{"compound": "Ge1 O6 Si2", "space_group": "C222, orthorhombic", "method": "r2SCAN+D3(BJ)", "remark": "doubtful: it includes the strain energy of another functional's geometry", "ΔE_mix vs. P6222 SiO2 and P6222 GeO2 [meV/atom]": 3.859}